First-principles data

1. NiFe (No. 187), (11-20) facet, 5.0-Å-thick slab: DFT-PBE mean distance to the nearest neighbour 2.426 Å, distance between the film's outermost nuclei 3.665 Å, shortest distance between two atoms 2.419 Å